Computed values

Ru-doped Σ9 (114)[1$\bar{1}$0] symmetric tilt grain boundary of fcc Ir, solute swapped for an Ir atom 0.9 Å from the plane of the boundary, one per 1.25 nm² of boundary area
functional: r²SCAN
remark: this method missed its lab check
segregation energy relative to a substitutional site in bulk Ir (negative = favorable segregation): 0.02 eV

Zr at the Ir/TaN coincidence phase boundary, (111) plane of Ir against the Ta-terminated (0001) plane of WC-type TaN, substituting on the most open Ir site, one solute atom per 1.02 nm², matched at 16:13 surface cells, rotated by 13.9°, TaN strained by 2.7% and 2.7%
functional: r²SCAN
remark: not checked against measurements; an idealized interface, with no sites tried inside the TaN
segregation energy relative to a substitutional site in bulk Ir (negative = favorable segregation): 1.47 eV

Cu at the coincidence interface of Ir(111) with Ti(0001), one solute atom per 1.02 nm², matched at 16:13 surface cells, rotated by 13.9°, Ti strained by 2.7% and 2.7%
functional: PBEsol
remark: not checked against measurements; an idealized interface, with no sites tried inside the Ti; the interface's composition is only metastable; a lower structure may exist
solute binding energy at the most stable site relative to a substitutional site in bulk Ir, negative if bound: -0.29 eV